DFT results

At the r2SCAN+U shifted to the HSE06 gap level, PbFe3O(PO4)3 (P2_1/m) shows an absorption threshold for vertical transitions at α = 1 μm⁻¹ of 3.48 eV, a calculated energy difference ΔE (absorption onset minus band gap) of 0.33 eV, an absorption threshold for vertical transitions at α = 10 μm⁻¹ of 3.72 eV, a direct contribution to the absorption coefficient at 589 nm of 0.00 per μm and a theoretical maximum power conversion efficiency of a 0.5 μm thick solar cell from direct absorption of 1.4 %.

According to r2SCAN shifted to the HSE06 gap, ZnGeO3 (Amm2) has an absorption threshold for vertical transitions at α = 1 μm⁻¹ of 4.36 eV, a calculated energy difference ΔE (absorption onset minus band gap) of 1.01 eV, an absorption threshold for vertical transitions at α = 10 μm⁻¹ of 5.36 eV, a direct contribution to the absorption coefficient at 589 nm of 0.00 per μm and a theoretical maximum power conversion efficiency of a 0.5 μm thick solar cell from direct absorption of 0.2 %.

At the r2SCAN+rVV10 shifted to the HSE06 gap level, BSe (R3m) shows an absorption threshold for vertical transitions at α = 1 μm⁻¹ of 3.96 eV, a calculated energy difference ΔE (absorption onset minus band gap) of 1.32 eV, an absorption threshold for vertical transitions at α = 10 μm⁻¹ of 4.30 eV, a direct contribution to the absorption coefficient at 589 nm of 0.00 per μm and a theoretical maximum power conversion efficiency of a 0.5 μm thick solar cell from direct absorption of 0.0 %.

According to r2SCAN+U shifted to the HSE06 gap, low-temperature 4H-SrMnO3 has an absorption threshold for vertical transitions at α = 1 μm⁻¹ of 3.82 eV, a calculated energy difference ΔE (absorption onset minus band gap) of 0.27 eV, an absorption threshold for vertical transitions at α = 10 μm⁻¹ of 3.93 eV, a direct contribution to the absorption coefficient at 589 nm of 0.00 per μm and a theoretical maximum power conversion efficiency of a 0.5 μm thick solar cell from direct absorption of 0.3 %.

At the r2SCAN shifted to the HSE06 gap level, Sr3B2S6 (C2/c) shows an absorption threshold for vertical transitions at α = 1 μm⁻¹ of 4.13 eV, a calculated energy difference ΔE (absorption onset minus band gap) of 0.83 eV, an absorption threshold for vertical transitions at α = 10 μm⁻¹ of 4.62 eV, a direct contribution to the absorption coefficient at 589 nm of 0.00 per μm and a theoretical maximum power conversion efficiency of a 0.5 μm thick solar cell from direct absorption of 0.3 %.

At the r2SCAN+rVV10 shifted to the HSE06 gap level, C11H8CdClN3S (P-1) shows an absorption threshold for vertical transitions at α = 1 μm⁻¹ of 3.72 eV, a calculated energy difference ΔE (absorption onset minus band gap) of 0.12 eV, an absorption threshold for vertical transitions at α = 10 μm⁻¹ of 3.98 eV, a direct contribution to the absorption coefficient at 589 nm of 0.00 per μm and a theoretical maximum power conversion efficiency of a 0.5 μm thick solar cell from direct absorption of 0.5 %.

At the r2SCAN shifted to the HSE06 gap + SOC level, CsCaICl2 (P4/mmm) shows an absorption threshold for vertical transitions at α = 1 μm⁻¹ of 5.77 eV, a calculated energy difference ΔE (absorption onset minus band gap) of 0.13 eV, an absorption threshold for vertical transitions at α = 10 μm⁻¹ of 6.17 eV, a direct contribution to the absorption coefficient at 589 nm of 0.00 per μm and a theoretical maximum power conversion efficiency of a 0.5 μm thick solar cell from direct absorption of 0.0 %.

According to r2SCAN shifted to the HSE06 gap, CaInGaO4 (Cmcm) has an absorption threshold for vertical transitions at α = 1 μm⁻¹ of 3.26 eV, a calculated energy difference ΔE (absorption onset minus band gap) of 0.14 eV, an absorption threshold for vertical transitions at α = 10 μm⁻¹ of 4.32 eV, a direct contribution to the absorption coefficient at 589 nm of 0.00 per μm and a theoretical maximum power conversion efficiency of a 0.5 μm thick solar cell from direct absorption of 2.3 %.

At the r2SCAN shifted to the HSE06 gap level, La3PuO7 (Cmcm) shows an absorption threshold for vertical transitions at α = 1 μm⁻¹ of 3.16 eV, a calculated energy difference ΔE (absorption onset minus band gap) of 0.20 eV, an absorption threshold for vertical transitions at α = 10 μm⁻¹ of 5.07 eV, a direct contribution to the absorption coefficient at 589 nm of 0.00 per μm and a theoretical maximum power conversion efficiency of a 0.5 μm thick solar cell from direct absorption of 2.0 %.

According to r2SCAN shifted to the HSE06 gap, Al4TiO8 (C2/m) has an absorption threshold for vertical transitions at α = 1 μm⁻¹ of 4.57 eV, a calculated energy difference ΔE (absorption onset minus band gap) of 0.39 eV, an absorption threshold for vertical transitions at α = 10 μm⁻¹ of 5.14 eV, a direct contribution to the absorption coefficient at 589 nm of 0.00 per μm and a theoretical maximum power conversion efficiency of a 0.5 μm thick solar cell from direct absorption of 0.0 %.

At the r2SCAN+rVV10 shifted to the HSE06 gap level, C10H10BrF6N2P (P2_1/c) shows an absorption threshold for vertical transitions at α = 1 μm⁻¹ of 4.87 eV, a calculated energy difference ΔE (absorption onset minus band gap) of 0.00 eV, an absorption threshold for vertical transitions at α = 10 μm⁻¹ of 5.00 eV, a direct contribution to the absorption coefficient at 589 nm of 0.00 per μm and a theoretical maximum power conversion efficiency of a 0.5 μm thick solar cell from direct absorption of 0.0 %.

At the r2SCAN shifted to the HSE06 gap level, CuSbF7 (Imma) shows an absorption threshold for vertical transitions at α = 1 μm⁻¹ of 5.68 eV, a calculated energy difference ΔE (absorption onset minus band gap) of 0.81 eV, an absorption threshold for vertical transitions at α = 10 μm⁻¹ of 6.31 eV, a direct contribution to the absorption coefficient at 589 nm of 0.00 per μm and a theoretical maximum power conversion efficiency of a 0.5 μm thick solar cell from direct absorption of 0.0 %.